Simulation summary

Li2MnSiO4 in Fmm2 (-1% biaxial strain in the (100) plane) was studied in DFT-PBEsol, where its first-shell O bond distance (max.) equals 1.650 angstrom and its strain perpendicular to the (100) plane equals 0.754 %.
Al2TaNbO8 in Cm (+2% biaxial strain in the (010) plane) was studied in DFT-PBE, where its first-shell O bond distance (max.) equals 2.253 angstrom and its strain perpendicular to the (010) plane equals -1.298 %.
BaBiO2Cl in Cmcm, no. 63 was studied in DFT (LDA), where its first-shell O bond distance (max.) equals 2.176 angstrom.
HfTiO4 in Cm (-2% uniaxial strain along [010]) was studied in DFT-PBE, where its first-shell O bond distance (max.) equals 2.355 angstrom and its mean ε_trans equals 0.563 %.
ordered Sn0.5Si0.5O2 in Cmmm, no. 65 was studied in DFT-PBEsol, where its first-shell O bond distance (max.) equals 2.287 angstrom.
BaSrHfZrO6 in Pmmm, no. 47 was studied in DFT-PBEsol, where its first-shell O bond distance (max.) equals 2.079 angstrom.
silica in C2, no. 5 (biaxially strained by +2% in the (001) plane) was studied in DFT-PBE, where its first-shell O bond distance (max.) equals 1.657 angstrom and its strain perpendicular to the (001) plane equals -1.546 %.
Within DFT-PBEsol, strontium lanthanum niobium oxide (Sr2LaNbO6) in Pmm2, no. 25 (biaxially strained by +3% in the (001) plane) is found to have a first-shell O bond distance (max.) of 2.380 angstrom and a strain perpendicular to the (001) plane of -4.438 %.
Within DFT-PBE, Ta2O5 in Cmmm (-1.5% uniaxial strain along [001]) is found to have a first-shell O bond distance (max.) of 2.231 angstrom and a mean ε_trans of 0.111 %.
hafnium titanium tungsten oxide (Hf2TiWO8) in Pmmm, no. 47 (uniaxially strained by +1.6% along [100]) was studied in DFT-PBEsol, where its first-shell O bond distance (max.) equals 2.084 angstrom and its mean ε_trans equals -0.519 %.
Within DFT-r2SCAN, BaMgTe2O7 in Ama2 is found to have a first-shell O bond distance (max.) of 2.046 angstrom.
Within DFT-PBEsol, ordered Hf0.25Ti0.75O2 in Cmmm, no. 65 (biaxially strained by -0.75% in the (010) plane) is found to have a first-shell O bond distance (max.) of 2.061 angstrom and a strain perpendicular to the (010) plane of 0.251 %.
HfGe2NbO8 in C222, no. 21 (uniaxially strained by +2.4% along [010]) was studied in DFT-PBE, where its first-shell O bond distance (max.) equals 2.148 angstrom and its mean ε_trans equals -0.660 %.
Within DFT-r2SCAN, titanium tungsten oxide (TiWO5) in Pmn21, no. 31 (biaxially strained by +2.4% in the (001) plane) is found to have a first-shell O bond distance (max.) of 2.027 angstrom and a strain perpendicular to the (001) plane of -1.820 %.
Within DFT-PBEsol, lithium vanadium niobium oxide (Li3V3NbO8) in C2/m, no. 12 (biaxially strained by -1.5% in the (001) plane) is found to have a first-shell O bond distance (max.) of 2.116 angstrom and a strain perpendicular to the (001) plane of 0.767 %.
Within DFT-PBE, high-temperature clinoenstatite (MgSiO3) in C2/c (-0.5% biaxial strain in the (010) plane) is found to have a first-shell O bond distance (max.) of 1.693 angstrom and a strain perpendicular to the (010) plane of 0.375 %.
Within DFT-PBE, aluminum tantalate in Cmc21, no. 36 (uniaxially strained by -1.5% along [001]) is found to have a first-shell O bond distance (max.) of 2.013 angstrom and a mean ε_trans of 0.327 %.
TaOTe in Pmn21, no. 31 (external pressure of 2.5 GPa) was studied in DFT-PBEsol, where its first-shell O bond distance (max.) equals 2.042 angstrom and its ΔV/V_0 equals -1.990 %.
calcium chromium oxide (Ca2Cr2O5) in Pbam, no. 55 (biaxially strained by -1% in the (001) plane) was studied in DFT-r2SCAN (remark: not the ground state), where its first-shell O bond distance (max.) equals 1.976 angstrom and its strain perpendicular to the (001) plane equals 0.733 %.
copper iron vanadium oxide (CuFeV4O12) in P-1, no. 2 (uniaxially strained by -0.5% along [100]) was studied in DFT (LDA), where its first-shell O bond distance (max.) equals 2.004 angstrom and its mean ε_trans equals 0.016 %.
Within DFT-PBEsol, SnGeSi2O8 in Immm, no. 71 (external pressure of 3 GPa) is found to have a first-shell O bond distance (max.) of 1.997 angstrom and a ΔV/V_0 of -1.187 %.
Within DFT-PBE, barium zirconium titanium oxide (Ba3ZrTi2O9) in Cmmm, no. 65 is found to have a first-shell O bond distance (max.) of 2.126 angstrom.
Within DFT-r2SCAN, sodium lithium niobium oxide (Na3LiNb4O12) in C2, no. 5 (biaxially strained by +1.5% in the (001) plane) is found to have a first-shell O bond distance (max.) of 2.287 angstrom and a strain perpendicular to the (001) plane of -0.448 %.
Within DFT-PBE, calcium zinc oxide (Ca2Zn3O5) in Immm, no. 71 (external pressure of 16 GPa) is found to have a first-shell O bond distance (max.) of 2.039 angstrom and a ΔV/V_0 of -11.08 %.